Calculated properties

Within rev-vdW-DF2 with HSE06 band edges, a chromium substitutional on niobium (CrNb) in trigonal LiNbO3 (Δμ_i = 0 for all elements, relative to the elemental phases) (remark: not checked against measurements) is found to have a midgap formation energy of 4.05 eV and a most stable charge state with the Fermi level at midgap of 1 e.

A vacancy–hydrogen defect pair (V_C–H_i) in C (Fd-3m) (charge -1, spin 1, about C3v symmetry, nucleus: C with 4 C at 1.50 to 1.55 Å, 1.5 Å from the atom with the most spin, mean of 6 alike) was studied in r²SCAN on HSE06 geometries, where its local spin population from Voronoi analysis equals 0.002 electrons.

Within r²SCAN on HSE06 geometries, an antimony substitutional on silicon (SbSi) in beta-Si3N4 (charge 0, spin 1/2, about Cs symmetry, nucleus: Sb with 4 N at 1.99 to 2.03 Å, part of the defect and with the most spin) (remark: this charge is never the stable one) is found to have a ¹²¹Sb NQCC of -109 MHz and a local spin population from Voronoi analysis of 0.322 electrons.

Within optB88-vdW//rev-vdW-DF2, C2H5_ads on molybdenum (110) (remark: the same calculation in rev-vdW-DF2 missed its lab check) is found to have an E_form using CH4 gas and H2 gas as references of 0.49 eV.

An indium–vacancy defect pair (InHf–VO) in monoclinic HfO2 (3-fold Hf-coordinated O site, mean distance 2.08 Å, total magnetic moment 0 μB for q = +1 and 1 μB for q = 0) was studied in DD-r²SCAN (remark: one charge is never the lowest (negative U)), where its mass-weighted displacement ΔQ between charge states +1 and 0 equals 4.38 amu^½ Å and its largest atomic displacement between the +1 and 0 charge states equals 0.31 Å.

Within ωB97M-V/C-PCM//B3LYP-D4, hydrolysis of the Si–N bond in the SiCN cluster model Si(CH3)(NH2)2-NHSiH3 by H2O in aqueous solution (associative pathway in pure water, 3 extra explicit H2O) (remark: this method missed its lab check) is found to have a relative Gibbs energy of TS4 (Si-N bond breaking, 25 °C, separated reactants set to zero) of 36.1 kJ mol⁻¹ and a Gibbs free energy of the product complex relative to the separated reactants at 25 °C of -24.4 kJ mol⁻¹.

the clean IrO2(110) surface with an adsorbed Ir_2 cluster (most favorable stacked or standing-up configuration) was studied in r²SCAN+rVV10 (remark: the thin slab distorts), where its shortest Ir-Ir distance in the cluster equals 2.23 Å, its closest contact with a surface O atom equals 2.05 Å, its cluster net charge from Bader analysis equals 0.62 e, its cluster net spin magnetic moment from Hirshfeld analysis equals 2.2 μB and its cluster–substrate binding energy excluding the relaxation of the detached cluster (positive = bound) equals 4.36 eV.

anatase-phase TiO2 in which hafnium replaces 6 of the titanium atoms in 8 formula units (one SQS realization, zero-stress geometry, s.g. C2/m, axes in the parent anatase setting with a ≤ b) was studied in r²SCAN+rVV10 (remark: this method missed its lab check), where its frequency of the soft mode polarized along a equals 125 cm-1, its soft-mode wavenumber along b equals 247 cm-1, its polar soft-mode frequency ω_SM along c equals 315 cm-1, its soft-mode fraction of the ionic dielectric constant along a equals 0.12, its soft-mode fraction of the ionic dielectric tensor component ε_ion,bb equals 0.19 and its fractional soft-mode contribution to ε_ion along c equals 0.29.

An O atom (bonded to 1 In and 2 Ga; 2.77 Å from the defect) at an O vacancy (charge +2; the missing O was bonded to 3 Ga; nearest metals Ga at 1.7 Å, Ga at 2.1 Å, Ga at 2.2 Å, Ga at 2.4 Å and Ga at 3.2 Å) in amorphous In-Ga-O with In:Ga = 1:5 was studied in r2SCAN (remark: not checked against measurements; a learned potential made the glass; without the cell's charged background, about 0.2 eV higher per unit of positive charge; with the core hole its sign may differ), where its initial-state oxygen 1s core-electron binding energy minus its mean value in the film without defects equals -0.42 eV and its O 1s binding energy shift without final-state effects, relative to the same atom in the absence of the defect equals 0.45 eV.

The reaction Be (adatom) + In (top layer) → Be (top layer) + In (adatom) (an adatom's exchange into the top layer) on clean InAs (110) facet (cell cross-section 1.57 nm² parallel to the surface) was studied in r²SCAN+rVV10, where its ΔZPE‡ equals -0.02 eV and its zero-point correction to ΔE_rxn equals -0.01 eV.

Within optB88-vdW//rev-vdW-DF2, the elementary step WO2I* + * → WO2* + I* on tetragonal WSi2(112) with Si termination (remark: this method puts whole depositions too far uphill; the surface itself rearranges) is found to have a reaction energy for separately adsorbed reactants and products of 0.05 eV.

The reaction CoCp2 → Co(C5H5)* + C5H5* (CoCp2 = bis(cyclopentadienyl)cobalt) on Cu2O(100) with a bridging OH density of 5.6 nm⁻², as a model of the native oxide on Cu (10 Pa gas pressure, 1.43 nm² cell) was studied in transition-state theory on r²SCAN+rVV10 (remark: this method missed its lab check on sticking probabilities; a higher saddle may lie on the way; a lower path may exist; a spin crossing wasn't calculated; its electronic state is in doubt; with estimated vibrations), where its log10 of the first-order pre-exponential factor for reaction of the adsorbed species in s⁻¹ at 250 °C equals 11.9 and its log10 of the surface reaction rate constant relative to the adsorbed state, k in s⁻¹, T = 250 °C equals -5.6.